First-principles data

compound, symmetry, functional, result
Mg2ZrV2O6, "Pnma, orthorhombic", r²SCAN+U, volumetric mass density 4.73 g/cm³
Fe4Nb18O51, "C2/m, monoclinic", r²SCAN, volumetric mass density 4.53 g/cm³; ΔE vs. competing phases 56 meV atom⁻¹; cohesive energy per atom 6.50 eV per atom